the TS3 structure on the Ga–As cleavage pathway of Ga(OH)₂(H₂O)-AsH₂ (a molecular model of GaAs) reacting with HCl in water (3 further explicit waters, etchant at 1 mol/L, its parts already together, a path on which the metal first binds the new group; at this point: Ga-As breaks) was studied in ωB97M-V/SMD//B3LYP-D4, where its Wiberg index of the scissile Ga–As bond to the leaving group equals 0.27, its IAO charge on the central Ga atom equals 1.12 e and its IAO charge on the leaving As equals 0.22 e.